Simulation summary

r2SCAN+rVV10 predicts that NaCl-type AmSb has an interband ε2 (0.5 eV) of 23, an interband ε2 (0.75 eV) of 8.7, an interband ε2 (1 eV) of 5.8, an interband ε2 (1.25 eV) of 23, an interband ε2 (1.5 eV) of 11 and an interband ε2 (2 eV) of 6.5.

DFT (r2SCAN) predicts that Mg3PtAu in Fmmm has an interband ε2 (0.5 eV) of 96, an interband ε2 (0.75 eV) of 34, an interband ε2 (1 eV) of 18, an interband ε2 (1.25 eV) of 18, an interband ε2 (1.5 eV) of 20 and an interband ε2 (2 eV) of 12.

DFT (r2SCAN) predicts that InGa6Sn in Amm2 has an interband ε2 (0.5 eV) of 177, an interband ε2 (0.75 eV) of 120, an interband ε2 (1 eV) of 65, an interband ε2 (1.25 eV) of 48, an interband ε2 (1.5 eV) of 36 and an interband ε2 (2 eV) of 25.

DFT (r2SCAN) predicts that LaPd5Sn2 in Immm has an interband ε2 (3 eV) of 9.3 and an interband ε2 (5 eV) of 5.7.

DFT (r2SCAN) gives VAs2 in C2/m an interband ε2 (0.5 eV) of 28, an interband ε2 (0.75 eV) of 20, an interband ε2 (1 eV) of 18, an interband ε2 (1.25 eV) of 17, an interband ε2 (1.5 eV) of 19 and an interband ε2 (2 eV) of 22.

DFT (r2SCAN) gives MoAs2S in C2/m an interband ε2 (3 eV) of 12 and an interband ε2 (5 eV) of 12.

DFT (r2SCAN) predicts that SrRh6SiSb3 in P-6m2 has an interband ε2 (0.5 eV) of 38, an interband ε2 (0.75 eV) of 32, an interband ε2 (1 eV) of 20, an interband ε2 (1.25 eV) of 24, an interband ε2 (1.5 eV) of 26 and an interband ε2 (2 eV) of 19.

DFT (r2SCAN) predicts that CuIn2 in Fm-3m has an interband ε2 (0.5 eV) of 36, an interband ε2 (0.75 eV) of 37, an interband ε2 (1 eV) of 16, an interband ε2 (1.25 eV) of 12, an interband ε2 (1.5 eV) of 12 and an interband ε2 (2 eV) of 45.

DFT (r2SCAN) predicts that Ti2IrCu in P4/mmm has an interband ε2 (0.5 eV) of 46, an interband ε2 (0.75 eV) of 49, an interband ε2 (1 eV) of 41, an interband ε2 (1.25 eV) of 34, an interband ε2 (1.5 eV) of 22 and an interband ε2 (2 eV) of 17.

DFT (r2SCAN) gives Ba3CaCu in Pm-3m an interband ε2 (3 eV) of 3.8 and an interband ε2 (5 eV) of 2.7.

DFT (r2SCAN) predicts that Mg8NiAg2 in C2/m has an interband ε2 (0.5 eV) of 118, an interband ε2 (0.75 eV) of 45, an interband ε2 (1 eV) of 24, an interband ε2 (1.25 eV) of 20, an interband ε2 (1.5 eV) of 24 and an interband ε2 (2 eV) of 21.

DFT (r2SCAN) gives Y3Zn2Al9 in Immm an interband ε2 (3 eV) of 23 and an interband ε2 (5 eV) of 6.2.

DFT (r2SCAN) gives La2Ir3GaGe4 in P-4m2 an interband ε2 (0.5 eV) of 62, an interband ε2 (0.75 eV) of 40, an interband ε2 (1 eV) of 26, an interband ε2 (1.25 eV) of 32, an interband ε2 (1.5 eV) of 23 and an interband ε2 (2 eV) of 13.

DFT (r2SCAN) predicts that La4Rh2Ag5 in P2/m has an interband ε2 (3 eV) of 10 and an interband ε2 (5 eV) of 5.8.

DFT (r2SCAN) predicts that La3Cu2Sn4 in C2/m has an interband ε2 (0.5 eV) of 39, an interband ε2 (0.75 eV) of 30, an interband ε2 (1 eV) of 24, an interband ε2 (1.25 eV) of 23, an interband ε2 (1.5 eV) of 21 and an interband ε2 (2 eV) of 21.

DFT (r2SCAN) predicts that Hf5Rh6In in Immm has an interband ε2 (3 eV) of 12 and an interband ε2 (5 eV) of 13.